Simulation summary

compound, case, functional, remark, relative activation energy for vacancy hopping vs Ti (barrier difference less binding) [eV]
Au on Ti's site in amorphous Ru50Ti50, mean over sites, PBEsol on r²SCAN geometries, the same calculation in r2SCAN missed its lab check; a learned potential made the glass; only 1 site gave a value; sites were chosen for an easy hop of the host's atom, -0.14
substitutional Pd on the Ti site in amorphous Ti42Si8N50, unweighted average over sites, PBEsol on r²SCAN geometries, not checked against measurements; a learned potential made the glass; other atoms move most in some hops; some hops differ from the host atom's; only 2 sites gave a value; sites were chosen for an easy hop of the host's atom, -0.06
substitutional B on the Ti site in amorphous Ru50Ti50, unweighted average over sites, PBEsol on r²SCAN geometries, the same calculation in r2SCAN missed its lab check; a learned potential made the glass; only 1 site gave a value; sites were chosen for an easy hop of the host's atom, -1.20